First-principles data

compound	space group	system	method	calculated E$_g$ [eV]
As$_4$Te$_5$	P2$_1$/m	at 0.5 GPa	HSE06+D3	1.23